amorphous Al2O3 capped with amorphous HfO2, O atom (bonded to 4 Al at 1.81 to 2.04 Å; 4.4 Å from the defect's centre; 4.1 Å into the amorphous Al2O3 from the interface) at an O vacancy (charge +2; 3.1 Å into the amorphous Al2O3 from the interface) in a stack
functional: HSE06
remark: one small model of the interface; atoms move off their sites; the defect has rebonded away from its first site
ground-state IAO charge of O: -0.86 e